Calculated properties

Within r2SCAN, Ca2Rh [C2/m] is found to have a 4d-projected electron count per Rh site in the occupied bands of 9.0 and a Rh 4d-band center vs. EF (occupied states) of -1.69 eV.

Within r2SCAN+rVV10, BaPt(CN)4·4H2O [C2/c] is found to have a 2p-projected electron count per O site in the occupied bands of 5.0, a DOS-weighted average of E − E_VBM over occupied O 2p states of -5.72 eV, a 2p-projected electron count per N site in the occupied bands of 3.7, a DOS-weighted average of E − E_VBM over occupied N 2p states of -4.14 eV, a 1s-projected electron count per H site in the occupied bands of 0.4 and a DOS-weighted average of E − E_VBM over occupied H 1s states of -8.63 eV.

Within r2SCAN, Ba2PtIn2 [C2/m] is found to have a 5p-projected electron count per In site in the occupied bands of 2.5 and an In 5p-band center vs. EF (occupied states) of -1.83 eV.

Cr5Ni5Rh2 [C2/m] was studied in r2SCAN, where its 3d-projected electron count per Cr site in the occupied bands equals 5.0, its Cr 3d-band center vs. EF (occupied states) equals -2.12 eV, its 3d-projected electron count per Ni site in the occupied bands equals 8.8, its Ni 3d-band center vs. EF (occupied states) equals -2.07 eV, its 4d-projected electron count per Rh site in the occupied bands equals 8.3 and its Rh 4d-band center vs. EF (occupied states) equals -3.04 eV.

Within r2SCAN, Ca2Cu3GaGe4 [P-4m2] is found to have a 4s-projected electron count per Ge site in the occupied bands of 1.5, a Ge 4s-band center vs. EF (occupied states) of -8.72 eV, a 4p-projected electron count per Ge site in the occupied bands of 3.4 and a Ge 4p-band center vs. EF (occupied states) of -3.25 eV.

Within r2SCAN, Zr3TiIn [Cmcm] is found to have a 5p-projected electron count per In site in the occupied bands of 2.4 and an In 5p-band center vs. EF (occupied states) of -2.14 eV.

Hg2CdS3 [Cmc21] was studied in r2SCAN+rVV10, where its 5d-projected electron count per Hg site in the occupied bands equals 10, its DOS-weighted average of E − E_VBM over occupied Hg 5d states equals -6.34 eV, its 4d-projected electron count per Cd site in the occupied bands equals 10, its DOS-weighted average of E − E_VBM over occupied Cd 4d states equals -7.95 eV, its 3p-projected electron count per S site in the occupied bands equals 5.1 and its DOS-weighted average of E − E_VBM over occupied S 3p states equals -2.51 eV.

Ca13Pd2 [P-1] was studied in r2SCAN, where its 4d-projected electron count per Pd site in the occupied bands equals 9.7 and its Pd 4d-band center vs. EF (occupied states) equals -3.34 eV.

Cs2SnS14 [P21/c] was studied in r2SCAN+rVV10, where its 5p-projected electron count per Cs site in the occupied bands equals 6.0, its DOS-weighted average of E − E_VBM over occupied Cs 5p states equals -7.88 eV, its 5s-projected electron count per Sn site in the occupied bands equals 1.3, its DOS-weighted average of E − E_VBM over occupied Sn 5s states equals -7.44 eV, its 5p-projected electron count per Sn site in the occupied bands equals 2.0 and its 3p-projected electron count per S site in the occupied bands equals 4.3.

KThF5 [C2/c] was studied in r2SCAN, where its 2p-projected electron count per F site in the occupied bands equals 5.5 and its DOS-weighted average of E − E_VBM over occupied F 2p states equals -1.21 eV.

Within r2SCAN+rVV10, Zr2PS2 [R-3m] is found to have a 4d-projected electron count per Zr site in the occupied bands of 2.8, a 3p-projected electron count per P site in the occupied bands of 3.9, a P 3p-band center vs. EF (occupied states) of -4.11 eV, a 3p-projected electron count per S site in the occupied bands of 4.5 and a S 3p-band center vs. EF (occupied states) of -3.43 eV.

Zn2SiO5 [Imm2] was studied in r2SCAN, where its 3d-projected electron count per Zn site in the occupied bands equals 9.9, its DOS-weighted average of E − E_VBM over occupied Zn 3d states equals -4.87 eV, its 3p-projected electron count per Si site in the occupied bands equals 0.9, its DOS-weighted average of E − E_VBM over occupied Si 3p states equals -5.28 eV, its 2p-projected electron count per O site in the occupied bands equals 5.0 and its DOS-weighted average of E − E_VBM over occupied O 2p states equals -3.85 eV.

Within r2SCAN+U, SrZnFe(PO4)2 [P-1] is found to have a 2p-projected electron count per O site in the occupied bands of 5.1 and a DOS-weighted average of E − E_VBM over occupied O 2p states of -4.40 eV.

C13H17FO3S [P21] was studied in r2SCAN+rVV10, where its 3p-projected electron count per S site in the occupied bands equals 1.4, its DOS-weighted average of E − E_VBM over occupied S 3p states equals -6.64 eV, its 2p-projected electron count per F site in the occupied bands equals 5.3 and its DOS-weighted average of E − E_VBM over occupied F 2p states equals -4.08 eV.

Within r2SCAN+rVV10, C6H4BrClO [P21/c] is found to have a 2p-projected electron count per C site in the occupied bands of 2.7, a DOS-weighted average of E − E_VBM over occupied C 2p states of -5.08 eV, a 1s-projected electron count per H site in the occupied bands of 0.6, a DOS-weighted average of E − E_VBM over occupied H 1s states of -6.46 eV, a 2p-projected electron count per O site in the occupied bands of 4.6 and a DOS-weighted average of E − E_VBM over occupied O 2p states of -5.55 eV.

Within r2SCAN+rVV10, germanium monosulfide [Cmcm] is found to have a 4s-projected electron count per Ge site in the occupied bands of 1.8, a DOS-weighted average of E − E_VBM over occupied Ge 4s states of -6.87 eV, a 4p-projected electron count per Ge site in the occupied bands of 1.9, a 3p-projected electron count per S site in the occupied bands of 4.5 and a DOS-weighted average of E − E_VBM over occupied S 3p states of -3.56 eV.

C14H15NO7 [P21] was studied in r2SCAN+rVV10, where its 2p-projected electron count per N site in the occupied bands equals 3.7 and its DOS-weighted average of E − E_VBM over occupied N 2p states equals -3.83 eV.

CuZn(OH)3Cl [P21/m] was studied in r2SCAN+U+rVV10, where its 3d-projected electron count per Cu site in the occupied bands equals 9.2, its DOS-weighted average of E − E_VBM over occupied Cu 3d states equals -3.30 eV, its 3d-projected electron count per Zn site in the occupied bands equals 10, its DOS-weighted average of E − E_VBM over occupied Zn 3d states equals -4.32 eV, its 2p-projected electron count per O site in the occupied bands equals 5.2 and its DOS-weighted average of E − E_VBM over occupied O 2p states equals -3.87 eV.

Mg4Pt2GaSi [P-6m2] was studied in r2SCAN, where its 3p-projected electron count per Si site in the occupied bands equals 3.6 and its Si 3p-band center vs. EF (occupied states) equals -3.78 eV.

Within r2SCAN+rVV10, Ac3N2Cl3 [Cmcm] is found to have a 6d-projected electron count per Ac site in the occupied bands of 1.5, a DOS-weighted average of E − E_VBM over occupied Ac 6d states of -2.65 eV, a 5f-projected electron count per Ac site in the occupied bands of 0.4, a DOS-weighted average of E − E_VBM over occupied Ac 5f states of -2.34 eV, a 2p-projected electron count per N site in the occupied bands of 3.8 and a DOS-weighted average of E − E_VBM over occupied N 2p states of -1.03 eV.

K3Pb2NpTe6 [C2/m] was studied in r2SCAN+rVV10, where its 3p-projected electron count per K site in the occupied bands equals 6.0, its K 3p-band center vs. EF (occupied states) equals -13.67 eV, its 6s-projected electron count per Pb site in the occupied bands equals 1.9, its Pb 6s-band center vs. EF (occupied states) equals -7.15 eV, its 6p-projected electron count per Pb site in the occupied bands equals 1.8 and its 6d-projected electron count per Np site in the occupied bands equals 2.4.

Within r2SCAN, ScMo3B4 [Amm2] is found to have a 3d-projected electron count per Sc site in the occupied bands of 2.0, a Sc 3d-band center vs. EF (occupied states) of -2.74 eV, a 4d-projected electron count per Mo site in the occupied bands of 5.1, a Mo 4d-band center vs. EF (occupied states) of -3.36 eV, a 2p-projected electron count per B site in the occupied bands of 2.5 and a B 2p-band center vs. EF (occupied states) of -4.69 eV.

Within r2SCAN, BiAlRuO6 [P42nm] is found to have a 6s-projected electron count per Bi site in the occupied bands of 1.2, a DOS-weighted average of E − E_VBM over occupied Bi 6s states of -9.47 eV, a 6p-projected electron count per Bi site in the occupied bands of 1.1, a DOS-weighted average of E − E_VBM over occupied Bi 6p states of -5.36 eV, a 3p-projected electron count per Al site in the occupied bands of 0.6 and a DOS-weighted average of E − E_VBM over occupied Al 3p states of -5.03 eV.

C18H20B2F6MnN12Sb [P-1] was studied in r2SCAN+rVV10, where its 2p-projected electron count per B site in the occupied bands equals 1.8, its DOS-weighted average of E − E_VBM over occupied B 2p states equals -5.85 eV, its 2p-projected electron count per C site in the occupied bands equals 2.8, its DOS-weighted average of E − E_VBM over occupied C 2p states equals -5.71 eV, its 2p-projected electron count per N site in the occupied bands equals 3.4 and its DOS-weighted average of E − E_VBM over occupied N 2p states equals -6.17 eV.

Within r2SCAN+rVV10, Na2CaCeBr8 [P2/m] is found to have a 5d-projected electron count per Ce site in the occupied bands of 2.0, a 4f-projected electron count per Ce site in the occupied bands of 1.0, a DOS-weighted average of E − E_VBM over occupied Ce 4f states of -1.38 eV, a 4p-projected electron count per Br site in the occupied bands of 5.5 and a DOS-weighted average of E − E_VBM over occupied Br 4p states of -1.54 eV.

Within r2SCAN, Sc8GaAl2 [Immm] is found to have a 3d-projected electron count per Sc site in the occupied bands of 1.9, a Sc 3d-band center vs. EF (occupied states) of -1.12 eV, a 4s-projected electron count per Ga site in the occupied bands of 1.3, a Ga 4s-band center vs. EF (occupied states) of -6.42 eV, a 4p-projected electron count per Ga site in the occupied bands of 2.9 and a Ga 4p-band center vs. EF (occupied states) of -1.91 eV.

Ni2MnSnO6 [R3] was studied in r2SCAN+U, where its 3d-projected electron count per Ni site in the occupied bands equals 8.2, its DOS-weighted average of E − E_VBM over occupied Ni 3d states equals -2.54 eV, its 3d-projected electron count per Mn site in the occupied bands equals 4.8, its DOS-weighted average of E − E_VBM over occupied Mn 3d states equals -4.27 eV, its 5s-projected electron count per Sn site in the occupied bands equals 0.6 and its DOS-weighted average of E − E_VBM over occupied Sn 5s states equals -7.12 eV.

Within r2SCAN, CeCoSb2 [P4/nmm] is found to have a 5d-projected electron count per Ce site in the occupied bands of 2.4, a Ce 5d-band center vs. EF (occupied states) of -2.67 eV, a 4f-projected electron count per Ce site in the occupied bands of 1.2, a Ce 4f-band center vs. EF (occupied states) of -0.44 eV, a 3d-projected electron count per Co site in the occupied bands of 7.9 and a Co 3d-band center vs. EF (occupied states) of -1.88 eV.

RuZn [P4/nmm] was studied in r2SCAN, where its 4d-projected electron count per Ru site in the occupied bands equals 7.4, its Ru 4d-band center vs. EF (occupied states) equals -3.21 eV, its 3d-projected electron count per Zn site in the occupied bands equals 10 and its Zn 3d-band center vs. EF (occupied states) equals -7.95 eV.

Within r2SCAN, La2Pd3CuZn4 [P-4m2] is found to have a 5d-projected electron count per La site in the occupied bands of 2.3, a La 5d-band center vs. EF (occupied states) of -2.38 eV, a 4f-projected electron count per La site in the occupied bands of 0.2, a La 4f-band center vs. EF (occupied states) of -1.87 eV, a 4d-projected electron count per Pd site in the occupied bands of 9.5 and a Pd 4d-band center vs. EF (occupied states) of -3.25 eV.

Within r2SCAN+U, Ni5GeO4(BO3)2 [Pmc21] is found to have a 2p-projected electron count per B site in the occupied bands of 1.0, a DOS-weighted average of E − E_VBM over occupied B 2p states of -6.96 eV, a 2p-projected electron count per O site in the occupied bands of 5.1 and a DOS-weighted average of E − E_VBM over occupied O 2p states of -5.15 eV.

Within r2SCAN+rVV10, Th5GeSb4 [I4/m] is found to have a 6d-projected electron count per Th site in the occupied bands of 2.7, a 5f-projected electron count per Th site in the occupied bands of 0.5, a Th 5f-band center vs. EF (occupied states) of -1.66 eV, a 4s-projected electron count per Ge site in the occupied bands of 1.3, a Ge 4s-band center vs. EF (occupied states) of -8.20 eV and a 4p-projected electron count per Ge site in the occupied bands of 3.0.